First-principles data

Task: estimate the rev-vdW-DF2 result for the reaction Ru(chd)(CO)3* → Ru(cyclo[CH2CHCHCHCHCH])(CO)3* + H* on Ru(10-15) precovered with 5.9 O per nm² (1.69 nm² cell, chd: 1,3-cyclohexadiene) (remark: the layer rearranges into a higher form than its reference, and a lower one may exist; the search may have missed a lower arrangement of the layer).
Answer: C-H bond length in the transition state (breaking bond) 1.57 Å, abs(ν_imag) at the TS, rigid slab 1077 1/cm, q_Bader(ads) at the TS -1.07 e and ZPE correction to E_a,fwd -0.25 eV

Task: estimate the rev-vdW-DF2 result for the elementary step CH₃C(O)CHC(CH₂)O* + * → CH₂C(O)CHC(CH₂)O* + H* on Rh(100).
Answer: C-H bond length in the transition state (breaking bond) 1.41 Å, abs(ν_imag) at the TS, rigid slab 748 1/cm, q_Bader(ads) at the TS -0.86 e and ZPE correction to E_a,fwd -0.13 eV